Simulation summary

Q: What does HSE06 hybrid DFT give for Ba₂HFBr₂ in P-4m2?
A: The electron effective mass is 0.52 m_e.

Q: What does r2SCAN meta-GGA give for HfRbCsBr$_{6}$ in I-4, No. 82 (remark: doubtful)?
A: The longitudinal speed of sound in a polycrystal is 2.150 km/s, the transverse speed of sound in a polycrystal is 1.214 km/s and the elastic Debye temperature is 122.2 K.

Q: What does r2SCAN meta-GGA give for VWNb$_{2}$C$_{4}$ in Cm, No. 8?
A: The calculated band gap is 0.00 eV.

Q: What does HSE06 hybrid DFT give for Pt2PdGa in P4/mmm?
A: The formation energy is -0.53 eV/atom.

Q: What does HSE06 hybrid DFT give for SnTiCu in P6$_{3}$mc, No. 186 (remark: doubtful: it includes the strain energy of another functional's geometry)?
A: The formation energy is -0.26 eV/atom.

Q: What does r2SCAN meta-GGA give for ordered Sn$_{0.25}$Si$_{0.75}$ in Pmmn, No. 59 (-4.5% [010] uniaxial strain)?
A: The lattice constant a is 4.040 Å, the lattice constant b is 7.718 Å, the lattice constant c is 5.837 Å, the density is 3.703 g/cm³, the mean distance to the nearest neighbour is 2.374 Å and the shortest distance from Sn to its first shell of neighbours is 2.556 Å.

Q: What does r2SCAN meta-GGA give for thallium hexafluoroarsenate in R-3, No. 148?
A: The calculated smallest direct gap is 5.549 eV.

Q: What does r2SCAN meta-GGA give for Ti2MoNi in P4/mmm?
A: The formation energy is -0.27 eV/atom.

Q: What does DFT (PBEsol) give for KTaF6 in Fm-3m?
A: The shear modulus (Hill average) is 5.43 GPa, the Young's modulus (Hill average) is 14.52 GPa, the energy relative to the R-3 structure is -0.01 meV/atom and the Poisson's ratio (Hill average) is 0.338.

Task: estimate the MACE-MPA-0 (machine-learned potential) result for Cu$_{2}$SrO$_{3}$ in Pmmn, No. 59.
Answer: formation energy -1.46 eV/atom

Q: What does r2SCAN meta-GGA give for ordered Mg$_{0.5}$Zn$_{0.5}$S in P3m1, No. 156 (+3% [1-100] uniaxial strain)?
A: The lattice constant a is 3.988 Å, the lattice constant c is 6.336 Å, the density is 2.989 g/cm³, the mean distance to the nearest neighbour is 2.369 Å, the shortest distance from S to its first shell of neighbours is 2.339 Å and the longest distance from S to its first shell of neighbours is 2.463 Å.

Q: What does DFT (PBEsol) give for Mo$_{3}$Ta in Immm, No. 71?
A: The volume is 15.8 Å³/atom.